Formula & Symmetry & Theory & Remark & Result & observed \\
\hline
KAgHfTe$_3$ & P2$_1$/m & hybrid DFT (HSE06) & - & calculated E$_g$ (direct) 0.72 eV & - \\
K$_3$Al$_2$As$_3$ & P2$_1$/m & hybrid DFT (HSE06) & - & calculated E$_g$ (direct) 2.09 eV & - \\
Cs$_4$RhO$_5$ & I4 & hybrid DFT (HSE06) & - & calculated E$_g$ (direct) 2.08 eV & - \\
AgGa$_5$Se$_8$ & P$\bar{4}$2m & hybrid DFT (HSE06) & - & calculated E$_g$ (direct) 1.69 eV; calculated band gap including spin-orbit coupling 1.47 eV & - \\
calcium metavanadate & C2/m & hybrid DFT (HSE06) & - & calculated E$_g$ (direct) 4.53 eV & - \\
Bi$_2$Ge$_2$Se$_5$ & P$\bar{3}$m1 & hybrid DFT (HSE06) & - & calculated E$_g$ (direct) 0.79 eV & - \\
Tb3NS3 & Pnma & hybrid DFT (HSE06) & 4f levels left out & calculated E$_g$ (direct) 2.16 eV & - \\
Ag$_2$MgGeTe$_4$ & I$\bar{4}$ & hybrid DFT (HSE06) & - & calculated E$_g$ (direct) 1.08 eV; calculated band gap including spin-orbit coupling 0.87 eV & - \\
RaSc2O4 & Pnma & hybrid DFT (HSE06) & - & calculated E$_g$ (direct) 4.62 eV; calculated band gap including spin-orbit coupling 4.53 eV & - \\
Ba$_2$GeTe$_2$Se$_2$ & P2$_1$/m & hybrid DFT (HSE06) & - & calculated E$_g$ (direct) 1.57 eV; calculated band gap including spin-orbit coupling 1.40 eV & - \\
SrHgS2 & C2/m & HSEsol & - & calculated E$_g$ (direct) 3.72 eV; ρ 4.90 g/cm^3 & - \\
chalcopyrite copper gallium ditelluride & - & hybrid DFT (HSE06) & - & calculated E$_g$ (direct) 1.39 eV & band gap = 1.23 eV (chalcopyrite) \\
BaGeN$_2$ & Cmce & hybrid DFT (HSE06) & - & calculated E$_g$ (direct) 3.41 eV; calculated band gap including spin-orbit coupling 3.41 eV & - \\
Sr(N3)2 & Fddd & hybrid DFT (HSE06) & - & calculated E$_g$ (direct) 5.00 eV; calculated band gap including spin-orbit coupling 4.96 eV & - \\
AgAl$_3$As$_2$Te$_2$ & P$\bar{4}$m2 & hybrid DFT (HSE06) & - & calculated E$_g$ (direct) 1.64 eV; calculated band gap including spin-orbit coupling 1.47 eV & - \\
LaBN$_2$ & P$\bar{1}$ & hybrid DFT (HSE06) & - & calculated E$_g$ (direct) 3.42 eV; calculated band gap including spin-orbit coupling 3.26 eV; ρ 5.84 g/cm^3; energy relative to competing phases -13 meV/atom & - \\
Nd$_3$CuSnS$_7$ & P6$_3$ & hybrid DFT (HSE06) & 4f levels left out & calculated E$_g$ (direct) 2.82 eV & - \\
HfSnO$_4$ & P2/c & hybrid DFT (HSE06) & - & calculated E$_g$ (direct) 5.31 eV; ρ 8.29 g/cm^3; energy relative to competing phases 28 meV/atom & - \\
AgAl$_5$S$_8$ & F$\bar{4}$3m & DFT (r2SCAN) & - & calculated E$_g$ (direct) 1.96 eV & - \\
La$_3$CuSnS$_7$ & P6$_3$ & hybrid DFT (HSE06) & - & calculated E$_g$ (direct) 2.89 eV; calculated band gap including spin-orbit coupling 2.85 eV & - \\
Rh$_3$TlSnS$_2$ & R$\bar{3}$m & hybrid DFT (HSE06) & - & calculated E$_g$ (direct) 0.39 eV & - \\
AgIn$_3$As$_2$S$_2$ & P$\bar{4}$m2 & HSE06+D3 & - & calculated E$_g$ (direct) 0.79 eV; calculated band gap including spin-orbit coupling 0.73 eV; ρ 5.42 g/cm^3; energy relative to competing phases 43 meV/atom & - \\
ordered Hg$_{0.25}$Zn$_{0.75}$S & P$\bar{4}$3m & hybrid DFT (HSE06) & - & calculated E$_g$ (direct) 2.44 eV & - \\
Mg$_6$Se$_5$S & C2/m & hybrid DFT (HSE06) & - & calculated E$_g$ (direct) 2.91 eV & - \\